DFT results

We ran a collision-limit estimate on r2SCAN-D4//PBE0-D3(BJ) on the gas-phase reaction ScCl3(AsH3) → ScCl3 + AsH3 (remark: not checked against measurements) and found that its log10 of an upper bound on the high-pressure rate constant in s⁻¹ at 200 °C is 8.8, its log10 of an upper bound on the high-pressure rate constant in s⁻¹ at 300 °C is 10.2 and its log10 of an upper bound on the high-pressure rate constant in s⁻¹ at 400 °C is 11.2.